{"compound": "orthorhombic Dy₃ReO₇", "space_group": "C222₁, no. 20", "system": "temp. 300 K", "method": "r2SCAN", "lattice component of thermal conductivity (κl) [W/m·K]": 3.2, "lattice thermal conductivity without isotope scattering [W/m·K]": 3.2, "lattice thermal conductivity κL for 100 nm grains [W/m·K]": 2.2, "thermal diffusivity of the lattice [mm²/s]": 1.3, "constant-volume heat capacity [MJ/(m³ K)]": 2.50, "heat-capacity-weighted anharmonic phonon linewidth as a percentage of frequency": 3.0}
{"compound": "monoclinic AuSbO₃", "space_group": "C2/m, no. 12", "system": "temp. 600 K", "method": "r2SCAN", "size of cubic forces relative to harmonic forces in per cent for classical thermal motion": 20, "percentage contribution of four-phonon processes to the scattering of heat-carrying phonons": 24, "percentage contribution of tunneling to thermal conductivity": 3}